First-principles data

gas-phase oxidative addition Ru(cod)(CO)2 + SiH4 → RuH(SiH3)(cod)(CO)2, cod: 1,5-cyclooctadiene by ωB97X-D3(BJ) => Hirshfeld charge q_Ru in reactant 1 0.24 e, R_Si–H (reacting bond in reactant 2) 1.48 angstrom, Si-H Mayer BO (reacting bond, reactant 2) 0.96, Si Hirshfeld charge (reactant 2) 0.29 e
the gas-phase oxidative addition Ru(PhEt) + SiH2Cl2 → Ru(SiH2Cl)(PhEt)Cl, PhEt: ethylbenzene by ωB97X-V => Hirshfeld charge q_Ru in reactant 1 0.20 e
gas-phase oxidative addition of CH₃OH to Ru(CO)₄ to form RuH(CH₃O)(CO)₄ by ωB97X-D3(BJ) => Hirshfeld charge q_Ru in reactant 1 0.13 e, R_O–H (reacting bond in reactant 2) 0.96 angstrom, O-H Mayer BO (reacting bond, reactant 2) 0.98, O Hirshfeld charge (reactant 2) -0.26 e
gas-phase addition reaction of RuOF₄ with NH₃ giving Ru(NH₂)(OH)F₄ by ωB97X-D3(BJ) => Hirshfeld charge q_Ru in reactant 1 1.00 e, R_H–N (reacting bond in reactant 2) 1.01 angstrom, H-N Mayer BO (reacting bond, reactant 2) 1.00
gas-phase oxidative addition of NH₃ to Ru(CO)₃ to form RuH(NH₂)(CO)₃ by ωB97X-D3(BJ) => Hirshfeld charge q_Ru in reactant 1 0.20 e, R_N–H (reacting bond in reactant 2) 1.01 angstrom, N-H Mayer BO (reacting bond, reactant 2) 1.00, N Hirshfeld charge (reactant 2) -0.33 e
gas-phase oxidative addition of NH₃ to Ru(CH₂CHCHCH₂)(CO)₂ to form RuH(CH₂CHCHCH₂)(NH₂)(CO)₂ by ωB97X-D3(BJ) => Hirshfeld charge q_Ru in reactant 1 0.31 e, R_N–H (reacting bond in reactant 2) 1.01 angstrom, N-H Mayer BO (reacting bond, reactant 2) 1.00, N Hirshfeld charge (reactant 2) -0.33 e
the gas-phase oxidative addition Ru(cymene) + HI → RuH(cymene)I, cymene: p-cymene by ωB97X-V => Hirshfeld charge q_Ru in reactant 1 0.19 e
gas-phase oxidative addition Ru(Me-amd)2(CO) + SiH4 → RuH(Me-amd)2(SiH3)(CO), Me-amd: N,N'-dimethylacetamidinate by ωB97X-D3(BJ) => Hirshfeld charge q_Ru in reactant 1 0.47 e, R_Si–H (reacting bond in reactant 2) 1.48 angstrom, Si-H Mayer BO (reacting bond, reactant 2) 0.96, Si Hirshfeld charge (reactant 2) 0.29 e